Computed values

According to r2SCAN, monoclinic SnGe2SiO8 in #12 has an E_form of -2.0 eV per atom. According to r2SCAN, Sc2CuPdAl2 in C2/m has a DOS within ~0.2 eV of E_F of 0.681 states/eV per atom. At the PET-OMat-S (machine-learned potential) level, Ga5N2As3 in I-4m2 shows a volume per atom of 18 Å³/atom. According to LDA, tetragonal Li4OBr2 in #139 (+2.25% uniaxial deformation along [110], cell otherwise fixed) has a calculated lowest direct band-gap energy E_dir of 4.459 eV. At the vdW-DF3-opt2 level, LaSi2Al2 in I4/mmm shows a volume per atom of 19 Å³/atom. Measurements on HfN (B1, Fm-3m) find a formation enthalpy of -88.2 kcal/mol (298 K). According to r2SCAN, hexagonal HfN in #194 has an E_form of -1.9 eV per atom. At the PBEsol level, cubic Ni8N in #225 shows a minimum optical phonon frequency ω_min at the Γ point (imaginary modes negative) of 114.4 cm-1. According to HSE06, GaBAs2 in P3m1 (+1.2% biaxial strain in the (0001) plane) has a calculated bandgap energy of 0.8 eV. At the PET-OMat-S (machine-learned potential) level, tetragonal TaNb2Mo5 in #139 shows a c44 of 61.30 GPa, a Poisson's ratio (Voigt–Reuss–Hill average) of 0.345, an isotropic aggregate V_P of 5.559 km/s, a polycrystalline transverse sound velocity of 2.701 km/s and a Debye temperature from elastic constants of 354.1 K. According to PBEsol, tetragonal Ca3AsClBr2 in #123 has a static dielectric constant ε_0 of 11. According to r2SCAN, tetragonal TaFeIr2 in #119 (remark: not the ground state; without LO-TO splitting) has a maximum zone-center phonon frequency (no LO-TO splitting) of 235 cm-1. According to MACE-MPA-0 (machine-learned potential), BaHfP2O8 in P-3m1 (-0.75% biaxial strain in the (0001) plane) has a volume per atom of 16 Å³/atom. At the r2SCAN level, orthorhombic Cd2Zn2S3Se in #25 shows a static dielectric constant ε_0 of 9. According to optB88-vdW, rhombohedral Pd in #166 has a DOS within ~0.2 eV of E_F of 2.375 states/eV per atom, an avg. Fermi velocity v_F of 2.187 10⁵ m/s and an energy relative to fcc of 18.95 meV per atom. At the HSE06 level, monoclinic Cu2Ga2Se3Te in #5 shows an E_form of -0.6 eV per atom. According to PET-OMat-S (machine-learned potential), hexagonal YPdP in #194 ((0001) plane strained biaxially by +3%) has a volume per atom of 20 Å³/atom. At the r2SCAN level, monoclinic LaAuAl in #12 shows a DOS within ~0.2 eV of E_F of 0.565 states/eV per atom, a direction-averaged Drude plasma frequency of 3.133 eV and an orientation-averaged ρλ product of 23.70 10⁻¹⁶ Ω m². According to PBEsol on HSE06 bands with spin–orbit coupling, rhombohedral SrMgTe2 in #166 has an orientation-averaged electron mobility at room temperature of 74.94 cm²/(V s), an ab-plane electron mobility μ_e at room temperature of 62.53 cm²/(V s), a c-axis electron mobility μ_n (300 K) of 99.75 cm²/(V s), a p-type carrier mobility at room temperature (orientational average) of 57.49 cm²/(V s), a mobility of holes parallel to the basal plane at room temperature of 41.05 cm²/(V s) and a hole mobility parallel to c at room temperature of 90.38 cm²/(V s). At the HSE06 level, trigonal ZnNiSb2 in #164 (constrained to the AuNiSb2 lattice) shows a DOS within ~0.2 eV of E_F of 0.329 states/eV per atom and an avg. Fermi velocity v_F of 7.394 10⁵ m/s. At the r2SCAN level, rhombohedral In4GaP2Sb3 in #160 ((0001) plane strained biaxially by +2.4%) shows a strain energy of 11.41 meV per atom and a direction-averaged in-plane stress σ_ip (positive for tension) of 2.442 GPa. According to r2SCAN, cubic CuPdP in #216 has a volume per atom of 15 Å³/atom. At the PBEsol level, tetragonal MnFe7N2 in #139 (remark: doubtful) shows a bulk modulus B of 188 GPa. According to PET-OMat-S (machine-learned potential), tetragonal KRb2BP2 in #139 has an E_form of -0.3 eV per atom. According to r2SCAN, cubic Zr4AlN3 in #221 has a volume per atom of 14 Å³/atom.